{"compound": "PtHfSi", "space_group": "No. 44", "method": "MACE-MPA-0 (machine-learned potential)", "ΔH_f [eV/atom]": -1.06}